RbF [Cmcm, orthorhombic], (010) surface plane
functional: r2SCAN
ionisation energy: 5.9 eV

Cs3Ag2AuBi2 [C2/m], (001) surface
functional: r2SCAN
ionisation energy: 2.6 eV

NaInO2 [R-3m, rhombohedral], (10-14) surface plane
functional: r2SCAN
ionisation energy: 5.3 eV

BiMnO3 [P63cm], (10-10) surface
functional: r2SCAN+rVV10
ionisation energy: 4.6 eV

Cu(SO2)4(AsF6)2 [P21/c, monoclinic], (010) surface plane
functional: r2SCAN+rVV10
ionisation energy: 7.9 eV

MnFeSc2O6 [P31m], (10-10) surface
functional: r2SCAN
ionisation energy: 4.7 eV

SiO2 [C2/m, monoclinic], (010) surface plane
functional: r2SCAN+rVV10
ionisation energy: 8.6 eV
measured: SiO2 (amorphous): ionisation energy = 9.4 eV

LuCuO3 [Cmc21, orthorhombic], (310) surface plane
functional: r2SCAN+U
ionisation energy: 6.0 eV